DFT results

formula, symmetry, theory, result
tetragonal Co₂NbIn, "P4/mmm, tetragonal", r²SCAN, nearest neighbours (Co–Nb) 2.61 Å; nearest neighbours (Co–In) 2.78 Å
tetragonal LaFeNiSi₂, "I-4m2, tetragonal", r²SCAN, field gradient Vzz (Ni) -0.13 ×10²¹ V/m²; field gradient's asymmetry (Ni) 0.58; quadrupole coupling size (Ni) 0.504 MHz; highest NQR line (Ni) 0.266 MHz; field gradient Vzz (Si) 3.54 ×10²¹ V/m²; field gradient's asymmetry (Si) 0.51
rhombohedral Mn₁₇S₁₈, "R-3m, rhombohedral", r²SCAN, log moment slope with log volume 0.31; hydrostatic bulk modulus 72.7 GPa
monoclinic C₁₁H₁₂O₇S, "P2₁/m, monoclinic", r2SCAN+rVV10, volume 9.5 Å³ per atom
trigonal Cs₂CaMnBr₆, "P-3m1, trigonal", r2SCAN+U+rVV10, distance to the next valence band of its spin 0.10 eV
trigonal RbHgRhCl₆, "P312, trigonal", r2SCAN+rVV10, mean electron mass 7.30 electron masses
monoclinic K₂BaThS₄, "P2/m, monoclinic", r2SCAN+rVV10, quadrupole coupling size (Th) 1730 MHz; highest NQR line (Th) 469 MHz
MoCoP2, P63/mmc, r²SCAN, colour CIELAB (L*) 73; colour CIELAB (a*) 7; colour CIELAB (b*) -4; colour CIELAB (C*) 8
PbCeWO6, P-31c, HSE, computed least direct gap 2.73 eV; computed band gap with spin-orbit coupling 2.53 eV; computed least direct gap with spin-orbit coupling 2.59 eV
orthorhombic Li₂AgCl₃, "Fdd2, orthorhombic", r²SCAN, electron density of states mass 0.49 m_e; effective density of conduction states at 300 K 8.7e+18 per cm³; distance to the next conduction band 0.87 eV; hole mass 11 m_e; hole density of states mass 8.8 m_e; effective density of valence states at 300 K 6.6e+20 per cm³
thiospinel CuTi2S4, Fd-3m, r²SCAN, interband ε2 (0.5 eV) 9.2; interband ε2 (0.75 eV) 9.0; interband ε2 (1 eV) 8.9; interband ε2 (1.25 eV) 8.9; interband ε2 (1.5 eV) 9.4; interband ε2 (2 eV) 9.4
rhombohedral Na₂LiUCl₆, "R3, rhombohedral", r2SCAN+U, energy above hull 49 meV/atom; density 3.25 g/cm³
Ti2Cr4Si5, Ibam, r²SCAN, bulk modulus 160 GPa
monoclinic CsBiGeTe₃, "P2₁/m, monoclinic", r2SCAN+rVV10, field gradient Vzz (Cs) -5.59 ×10²¹ V/m²; field gradient's asymmetry (Cs) 0.98; quadrupole coupling size (Cs) 0.464 MHz; highest NQR line (Cs) 0.089 MHz; field gradient Vzz (Bi) -5.81 ×10²¹ V/m²; field gradient's asymmetry (Bi) 0.85
triclinic C₁₀H₇BF₂N₂O₂, "P-1, triclinic", r2SCAN+rVV10, mean Bader charge (C) 0.38 e; mean Bader charge (H) 0.12 e; mean Bader charge (B) 2.45 e; mean Bader charge (O) -1.25 e; mean Bader charge (N) -1.42 e; mean Bader charge (F) -0.86 e
triclinic C₁₀H₄Cl₂N₂S, "P-1, triclinic", r2SCAN+rVV10, mean electron mass 3.10 electron masses
monoclinic SrPbI₄, "P2/m, monoclinic", r2SCAN+rVV10, field gradient Vzz (Sr) 0.74 ×10²¹ V/m²; field gradient's asymmetry (Sr) 0.53; quadrupole coupling size (Sr) 5.49 MHz; highest NQR line (Sr) 0.894 MHz; field gradient Vzz (Pb) 1.89 ×10²¹ V/m²; field gradient's asymmetry (Pb) 0.66
SrFeBP2O8(OH)2, C2/c, HSE, sizes of the largest moments within atomic spheres (Fe) 4.11 μB
NbFeCoZn, F-43m, r²SCAN, bulk modulus 157 GPa
YRuSi2, P21/m, r²SCAN, states at the Fermi level 0.37 per eV per atom
C2H6KNO4S2, P21/c, r2SCAN+rVV10, mean Bader basin volume (K) 20.2 Å³; mean Bader basin volume (C) 10.9 Å³; mean Bader basin volume (O) 17.9 Å³; mean Bader basin volume (N) 16.0 Å³; mean Bader basin volume (H) 5.6 Å³; mean Bader basin volume (S) 5.5 Å³
monoclinic TiAu₂Zn₃, "C2/m, monoclinic", r²SCAN, states at the Fermi level per eV per atom of its element (Ti 3d) 1.09; states at the Fermi level per eV per atom of its element (Au 5d) 0.064; states at the Fermi level per eV per atom of its element (Zn 3d) 0.007
tetragonal ScZr₂Ru₅B₂, "P4/mbm, tetragonal", r²SCAN, mean Bader basin volume (Sc) 9.5 Å³; mean Bader basin volume (Zr) 12.7 Å³; mean Bader basin volume (Ru) 17.7 Å³; mean Bader basin volume (B) 7.9 Å³
MgPdAs, F-43m, r²SCAN, interband ε2 (3 eV) 6.0; interband ε2 (5 eV) 8.7